First-principles data

We ran r2SCAN+U on Cs₂CrIF₆ (I4/mmm) and found that its depth of the opposite-spin VBM below the overall VBM is 0.71 eV and its energy separation between the spin-up and spin-down conduction band minima is 0.36 eV.

When KNa₂PuBr₆ (R3) is calculated with r2SCAN+U, the depth of the opposite-spin VBM below the overall VBM is 1.07 eV and the energy separation between the spin-up and spin-down conduction band minima is 1.72 eV.

We ran r2SCAN+U on CsV(SO4)2 (P-3) and found that its depth of the opposite-spin VBM below the overall VBM is 1.56 eV and its energy separation between the spin-up and spin-down conduction band minima is 1.29 eV.

We ran r2SCAN+U+rVV10 on CdMnH₂Cl₈ (C2/m) and found that its depth of the opposite-spin VBM below the overall VBM is 0.03 eV and its energy separation between the spin-up and spin-down conduction band minima is 1.70 eV.

We ran r2SCAN+U on CsBe2UCl8 (R-3) and found that its depth of the opposite-spin VBM below the overall VBM is 1.96 eV and its energy separation between the spin-up and spin-down conduction band minima is 0.73 eV.

We ran r2SCAN on ytterbium dititanate (Fd3̄m) and found that its depth of the opposite-spin VBM below the overall VBM is 0.22 eV and its energy separation between the spin-up and spin-down conduction band minima is 2.29 eV.

We ran r2SCAN+U on KNiP₃O₉ (R3) and found that its depth of the opposite-spin VBM below the overall VBM is 0.01 eV and its energy separation between the spin-up and spin-down conduction band minima is 0.68 eV.

When NbVO₄ (C222₁) is calculated with r2SCAN+U, the depth of the opposite-spin VBM below the overall VBM is 2.45 eV and the energy separation between the spin-up and spin-down conduction band minima is 0.05 eV.

When C22H16Cl2CuN8O8 (P-1) is calculated with r2SCAN+rVV10, the depth of the opposite-spin VBM below the overall VBM is 0.02 eV and the energy separation between the spin-up and spin-down conduction band minima is 0.64 eV.

We ran r2SCAN+U on vanadium(IV) oxide (Pnma) and found that its depth of the opposite-spin VBM below the overall VBM is 2.40 eV and its energy separation between the spin-up and spin-down conduction band minima is 0.90 eV.

We ran r2SCAN+U on MnAmSbO₆ (P3̄1c) and found that its depth of the opposite-spin VBM below the overall VBM is 2.24 eV and its energy separation between the spin-up and spin-down conduction band minima is 1.22 eV.

We ran r2SCAN+U on NaLiMnO₃ (C2/m) and found that its depth of the opposite-spin VBM below the overall VBM is 0.36 eV and its energy separation between the spin-up and spin-down conduction band minima is 0.85 eV.

We ran r2SCAN+U on K5PuF9 (Cmc21) and found that its depth of the opposite-spin VBM below the overall VBM is 0.72 eV and its energy separation between the spin-up and spin-down conduction band minima is 0.96 eV.

When Rb2Zn3PuF12 (C2/m) is calculated with r2SCAN+U, the depth of the opposite-spin VBM below the overall VBM is 0.00 eV and the energy separation between the spin-up and spin-down conduction band minima is 1.03 eV.

We ran r2SCAN+U on SrMgNiF6 (P-31c) and found that its depth of the opposite-spin VBM below the overall VBM is 0.12 eV and its energy separation between the spin-up and spin-down conduction band minima is 0.55 eV.

We ran r2SCAN+rVV10 on Rb₂Y₂PaS₆ (C2/m) and found that its depth of the opposite-spin VBM below the overall VBM is 2.33 eV and its energy separation between the spin-up and spin-down conduction band minima is 0.10 eV.